{"compound": "tetragonal LaCoPdP2 (110)", "space_group": "P4/nmm, No. 129", "system": "6.2 Å slab", "method": "HSE06 hybrid DFT", "work function [eV]": 3.96}
{"compound": "tetragonal MgNiP (100)", "space_group": "P4/nmm, No. 129", "system": "11.3 Å slab", "method": "DFT (PBEsol)", "work function [eV]": 4.24}
{"compound": "Ca2PdAu", "system": "thin film exposing the (110) face, thickness ≈ 10 Å, Mg substituted for the outermost Ca", "method": "HSE06 hybrid DFT", "remark": "doubtful", "work function [eV]": 3.63}
{"compound": "tetragonal CaSc4Zn5 (101)", "space_group": "P4/mmm, No. 123", "system": "6.6 Å slab", "method": "DFT (PBEsol)", "work function [eV]": 3.44}